Simulation summary

DFT (r2SCAN) gives amorphous Ni–W (50 at.% Ni and 50 at.% W) (remark: a learned potential made the glass; this method failed its lab check) a total thermal conductivity λ at T = 100 K of 2.26 W m-1 K-1, a total thermal conductivity λ at T = 150 K of 3.22 W m-1 K-1, a total thermal conductivity λ at T = 200 K of 4.14 W m-1 K-1, a total thermal conductivity λ at T = 250 K of 5.04 W m-1 K-1, a total thermal conductivity λ at T = 400 K of 7.74 W m-1 K-1 and a total thermal conductivity λ at T = 500 K of 9.55 W m-1 K-1.